Calculated properties

* ZrNi4Ge2 (space group P42/mnm), (210) surface, no spin: LDA surface energy σ 2.17 J/m^2
* Zr2N (space group Fd-3m, No. 227), (111) face: r²SCAN surface energy σ 2.03 J/m^2
* LaInAs (space group P4/nmm, No. 129): a learned potential, on slabs that it relaxed and DFT didn't Wulff-averaged surface energy from slabs optimized by a machine learning interatomic potential without DFT relaxation 0.72 J/m^2, percentage area of the dominant form in the equilibrium habit, from slabs optimised with a machine-learned interatomic potential and not DFT 65 %, equilibrium crystal shape (ECS) flatness (slabs relaxed by ML potential, not DFT) 1, equilibrium morphology elongation (slabs optimised with an ML potential, not with DFT) 1.04, Wulff shape sphericity (MLIP-relaxed slabs, no DFT relaxation) 0.83
* Li10RhIrPd8In12 (space group F-43m, No. 216), (110) face: r²SCAN (remark: on the Li4RhIrPd4In6 side of (110), C next to Ir and Li, H to Ir) E_a(CH4(g) dissociative adsorption, r2SCAN) 0.68 eV, CH4 dissociation barrier relative to the adsorbed molecule at the r2SCAN level 0.82 eV, r2SCAN saddle-point energy for CH4 dissociation 0.68 eV, energy of dissociatively adsorbed CH4 with adjacent fragments, using the r²SCAN functional -0.20 eV
* ReB3O8 (space group Amm2): r²SCAN ρ 3.88 g cm⁻³, energy above the convex hull of competing phases 44 meV/atom, cohesive energy 6.23 eV per atom
* MgSnP2 (space group Pna21, No. 33): evGW0 theoretical energy band gap 2.51 eV
* Th4O7 (space group Fd-3m, No. 227): r²SCAN+rVV10 bulk elastic modulus 185 GPa
* Cd2SnGeP4 (space group I-4), (110) surface: r²SCAN surface energy σ 0.71 J/m^2
* BaCuO2 (space group Cmcm, No. 63), (010) face: r²SCAN+U+rVV10 ionisation energy 3.07 eV
* Ni6IrCu (space group Fm-3m, No. 225), (331) face: r²SCAN surface energy σ 2.40 J/m^2
* Lu15MgTi7SbO40 (space group P1): r²SCANh ρ 7.04 g cm⁻³, energy above the convex hull of competing phases 74 meV/atom
* Li2TiTeO6 (space group Pnn2, No. 34): r²SCAN enthalpy of formation -2.19 eV per atom